Calculations on Sb on N's site in wurtzite AlN (space group P63mc) (net spin 3 μB at charge +3 and 2 μB at charge +2) with DFT-HSE06 (remark: the spin is unsure) yield a ΔQ in the one-dimensional configuration coordinate diagram (+3/+2) of 1.49 amu^½ Å and a peak atomic displacement for the +3/+2 charge-state pair of 0.10 angstrom. Calculations on the etch step (*Si)(*SiH)2SiH + F2(g) → (*Si)(*SiH)2SiF + HF(g) (F2 replacing H) on slab of Si(110) whose top-layer atoms are each capped with one H (simulation cell of 1.25 nm²) with r2SCAN+rVV10 yield an outward dipole difference per cell, μ<sub>final</sub> − μ<sub>initial</sub>, between the surfaces after and before the step, with any gaseous product desorbed of -0.10 e Å. With binary-encounter-Bethe (BEB) theory on G0W0 levels//ωB97X-D3(BJ), we obtain for gaseous Mn(MeCp)(CO)2 (name: dicarbonyl(methylcyclopentadienyl)manganese) (remark: not checked against measurements; a ground state's spin is unsure) a ⟨σ<sub>ion</sub> v⟩ for Maxwellian electrons at kT_e = 2 eV of 1.1e-15 m³/s, a ⟨σ<sub>ion</sub> v⟩ for Maxwellian electrons at kT_e = 3 eV of 6.5e-15 m³/s, a ⟨σ<sub>ion</sub> v⟩ for Maxwellian electrons at kT_e = 5 eV of 3.5e-14 m³/s and a ⟨σ<sub>ion</sub> v⟩ for Maxwellian electrons at kT_e = 10 eV of 1.7e-13 m³/s. Calculations on the gas-phase oxidative addition Ir(EtCp)(CO) + CH4 → IrH(EtCp)(CH3)(CO) with transition-state theory with Eckart tunneling on r2SCAN-D4//ωB97X-D3(BJ) (remark: the same calculation in ωB97M-V missed its lab check on rates; needs a change of spin, so may be far slower; may be far slower at low pressure; a path in another spin may be far faster; strong spin-orbit coupling is left out) yield a base-10 logarithm of the bimolecular rate constant in cm³ molecule⁻¹ s⁻¹ for the triplet path at 100 °C in the high-pressure limit of -30.5, a base-10 logarithm of the bimolecular rate constant in cm³ molecule⁻¹ s⁻¹ for the triplet path at 200 °C in the high-pressure limit of -26.7, a base-10 logarithm of the bimolecular rate constant in cm³ molecule⁻¹ s⁻¹ for the triplet path at 300 °C in the high-pressure limit of -24.2 and a base-10 logarithm of the bimolecular rate constant in cm³ molecule⁻¹ s⁻¹ for the triplet path at 400 °C in the high-pressure limit of -22.3. With G0W0@ωB97X-D3(BJ)//ωB97X-D3(BJ), we obtain for gaseous Hf(allyl)(NMe2)3 (name: (allyl)tris(dimethylamido)hafnium) (remark: not checked against measurements) a vertical ionization energy from occupied level 1 (counted from the HOMO, degenerate levels as one) of 7.4 eV, a vertical ionization energy from occupied level 2 (counted from the HOMO, degenerate levels as one) of 8.0 eV, a vertical ionization energy from occupied level 3 (counted from the HOMO, degenerate levels as one) of 8.2 eV, a vertical ionization energy from occupied level 4 (counted from the HOMO, degenerate levels as one) of 8.4 eV, a vertical ionization energy from occupied level 5 (counted from the HOMO, degenerate levels as one) of 10.7 eV and a vertical ionization energy from occupied level 6 (counted from the HOMO, degenerate levels as one) of 11.1 eV. Calculations on a nearest-neighbor Si<sub>Zr</sub>–O<sub>i</sub> pair in monoclinic ZrO<sub>2</sub> (charge -2, at a 3-fold site of O, C1 symmetry, local vibrational mode: the highest of 3, mainly a stretch of O-Si) with HSE06 at r2SCAN's lattice (remark: its lab check passed, but had no case like this) yield a harmonic wavenumber for a supercell of 72 lattice sites with single-k-point sampling of 992 1/cm. Calculations on a nearest-neighbor Sc<sub>Hf</sub>–Si<sub>Hf</sub> pair in baddeleyite-type HfO<sub>2</sub> (charge -1, atom: Si with 4 O at 1.63 to 1.72 Å, part of the defect) with PBEsol ΔSCF on r2SCAN geometries (remark: such values missed their lab check; the frozen core may make Si's shifts 10 to 20% too large) yield a Si 2p binding energy minus that of silicon substituting for hafnium in charge state 0 of -0.35 eV. Calculations on a Ga atom (bonded to 5 O; 3.55 Å from the defect) at an O vacancy with one H 2.3 Å away (charge +1; as H on metal; the missing O was bonded to 1 In, 1 Ga and 2 Zn; the metals nearest to the vacant site are Ga at 2.0 Å, Zn at 2.2 Å, Zn at 2.4 Å, In at 3.0 Å and Ga at 3.1 Å) in InGaZnO<sub>4</sub> with an amorphous structure with DFT-r2SCAN (remark: not checked against measurements; a learned potential made the glass; without the cell's charged background, about 0.2 eV higher per unit of positive charge; with the core hole its sign may differ) yield a ΔE<sub>B</sub>(Ga 1s, initial state) with respect to the pristine-film Ga average of 0.06 eV and an initial-state chemical shift of the Ga 1s XPS binding energy from the same atom's defect-free value of -0.05 eV. Calculations on Tc on Si's site in beta-Si3N4 (space group P63/m) (net spin 1 μB at charge -2 and 0 μB at charge -3, in a metastable form at charge -2) with DD-r2SCAN (remark: one charge is never the lowest (negative U); such values missed their lab check) yield a Franck–Condon shift d<sub>FC</sub> in charge state -2, from the geometry of charge state -3 of 0.78 eV, a mean number of phonons emitted (Huang–Rhys factor) on relaxing in charge state -2 from the charge -3 geometry of 16, an accepting-mode phonon energy ħΩ for charge state -2, along the -2/-3 configuration coordinate of 40 meV, a Franck–Condon shift d<sub>FC</sub> in charge state -3, from the geometry of charge state -2 of 0.78 eV, a mean number of phonons emitted (Huang–Rhys factor) on relaxing in charge state -3 from the charge -2 geometry of 15 and an accepting-mode phonon energy ħΩ for charge state -3, along the -2/-3 configuration coordinate of 41 meV. With LAK on r2SCAN geometries, we obtain for a Zn atom (bonded to 3 O and 1 H; to 4 O without the defect; 1.69 Å from the defect) at interstitial H (charge -1; as H on metal; nearest metals Zn at 1.7 Å, Zn at 1.7 Å, Ga at 2.6 Å, Ga at 3.1 Å and In at 3.3 Å) in a-InGaZnO (In:Ga:Zn = 1:4:1) (remark: such values missed their lab check; a learned potential made the glass; usually not the lowest form at this charge; the sign means little, as η is near 1) a C_Q (e²qQ/h) of ⁶⁷Zn of 11.2 MHz. Calculations on gaseous Zn(OH)2 (name: dihydroxozinc) with binary-encounter-Bethe (BEB) theory on G0W0 levels//ωB97X-D3(BJ) (remark: not checked against measurements) yield a 100 eV total electron ionisation (EI) cross-section of 7.03 Å², a 200 eV total electron ionisation (EI) cross-section of 6.41 Å², a 500 eV total electron ionisation (EI) cross-section of 4.35 Å² and a 1000 eV total electron ionisation (EI) cross-section of 2.84 Å². Calculations on zinc blende AlN with Zn on 25% of the cation sites and Sn on 25% of the cation sites (stress-free, one quasi-random Al24Zn12Sn12N48 cell) with HSE06 on r2SCAN+rVV10 geometries (remark: not checked against measurements) yield a valence band offset relative to the wurtzite phase (anion-aligned) of -0.11 eV and a conduction band minimum relative to that of the wurtzite phase, anion-aligned of -0.06 eV. With r2SCAN with a full core hole, we obtain for a hydroxyl's O at interstitial H (charge +1) in a-InGaZnO (In:Ga:Zn = 2:2:1) (remark: such values missed their lab check; a learned potential made the glass; some sites include a lasting rearrangement of the glass) an E<sub>centroid</sub> (O K-edge XAS, 528–548 eV, 1 eV broadening, calibrated to expt. ZnO peak, avg. of 33 sites) of 539.44 eV, an O K-edge absorption centroid (528–548 eV, 1 eV broadening, calibrated to the measured ZnO peak, minimum over 33 sites) of 538.98 eV, a centre of gravity of the oxygen K-edge X-ray absorption from 528 to 548 eV, with 1 eV broadening and the energy scale set by the measured ZnO peak, largest of 33 site values of 540.16 eV, a 1σ scatter in the centre of gravity of the oxygen K-edge absorption among 33 sites of 0.26 eV and a normalized first moment of the O K-edge absorption spectrum over 528–548 eV (1 eV broadening, calibrated to the measured ZnO peak, 3-site average for O bound to 2 Ga) of 539.72 eV. With PBE0-D3(BJ) on r2SCAN+rVV10 geometries, we obtain for one Cl2 molecule in bond-switching model of amorphous SiO<sub>2</sub> at normal density (remark: not checked against measurements; the glass is a bond-switching model) an energy barrier for permeation from the gas phase to the highest saddle point on the most favourable path through the glass, median across 5 simulation cells of 1.58 eV and a diffusion energy barrier ΔE<sub>diff</sub> (top of the easiest pathway through the glass, with the lowest-energy site as zero), median value for 5 cells of 1.91 eV. With DFT-r2SCAN, we obtain for a Zn atom (bonded to 4 O; 2.75 Å from the defect) at interstitial H (charge -1; as a hydroxyl; nearest metals Ga at 2.5 Å, Zn at 2.6 Å, Ga at 2.7 Å, Zn at 2.7 Å and Zn at 2.9 Å) in amorphous ternary oxide containing gallium and zinc in a mole ratio of 2 to 1 (remark: not checked against measurements; a learned potential made the glass; metals trap two of the electrons; includes a lasting rearrangement of the glass; without the cell's charged background, about 0.2 eV higher per unit of positive charge; with the core hole its sign may differ) a ΔE<sub>B</sub>(Zn 1s, initial state) with respect to the pristine-film Zn average of 0.04 eV and an initial-state chemical shift of the Zn 1s XPS binding energy from the same atom's defect-free value of -0.21 eV. Calculations on Be on In's site next to a vacancy of P in zinc-blende InP (space group F-43m) (charge 0, atom: In with 3 P at 2.60 to 2.66 Å and 1 In at 3.17 Å, 2.1 Å from the defect) with DFT-r2SCAN (remark: the vacancy's electrons may be shared out unevenly) yield a ground-state partial charge on indium from Bader analysis of 0.57 e and a Bader charge difference Δq of In (defective minus pristine crystal) of -0.25 e.